| Compound | Symmetry | Case | Method | Remark | Result |
|---|---|---|---|---|---|
| chalcopyrite ZnSnP2 | I-42d, #122 | ε_biax = +2% in the (001) plane | HSE | - | photon energy at which the absorption coefficient reaches 10 μm⁻¹ 2.611 eV; reflectance (589 nm) 29.96 %; refractive index at 589 nm 3.410; k (589 nm) 0.160; refractive index at 193 nm 1.865; k (193 nm) 2.689 |
| trigonal Cd2Zn2SSe3 | P3m1, #156 | - | GGA-PBEsol | - | direction-averaged hole mass m_h (harmonic mean) 0.266 m0; Voigt–Reuss–Hill shear modulus 20.13 GPa; polycrystalline Young's modulus (Hill) 54.29 GPa; elastic stiffness c11 85.98 GPa; elastic stiffness c12 46.55 GPa |
| tetragonal Y4PtNi3 | I4/mmm, #139 | - | GGA-PBEsol | without LO-TO splitting | highest Γ-point phonon frequency 202 1/cm |
| HfSnPtTe6 | P3m1 | - | r²SCAN+D3(BJ) | - | enthalpy of formation -0.5 eV/atom |
| rhombohedral LiLuS2 | R-3m, #166 | - | DFT-LDA | - | calculated minimum direct energy gap 2.838 eV |
| monoclinic Na2ScTiS4 | P2/m, #10 | - | SevenNet-0 (machine-learned potential) | without LO-TO splitting | highest Γ-point phonon frequency 292 1/cm |
| monoclinic TaCo2 | C2/m, #12 | - | WC | - | net magnetic moment μ 0.1 μB per atom |
| triclinic C14H16N2S6 | P-1, #2 | at 4 GPa | HISS | - | calculated bandgap energy 1.7 eV |
| orthorhombic PbZrO3 | Amm2, #38 | [100], [010] shear strain component = +3% | r²SCAN | - | direction-averaged hole mass m_h (harmonic mean) 0.611 m0; energy relative to the unstrained structure 2.979 meV per atom; σ_shear 2.167 GPa |
| tetragonal MnFePtNi | P4mm, #99 | at 12 GPa | WC | not the ground state | calculated bandgap energy 0.0 eV |
| TaCoGe2 | P4/nmm | on the lattice of HfCoGe2 | GGA-PBEsol | - | bulk modulus K 134 GPa |
| trigonal In2TiF6 | P-3m1, #164 | - | PET-MAD-S 1.6 (machine-learned potential) | doubtful: the cell is unstable against strain in DFT | Voigt–Reuss–Hill shear modulus 11.66 GPa; polycrystalline Young's modulus (Hill) 31.87 GPa; elastic stiffness c11 58.15 GPa; elastic stiffness c12 41.31 GPa; elastic stiffness c13 27.60 GPa; elastic stiffness c33 53.22 GPa |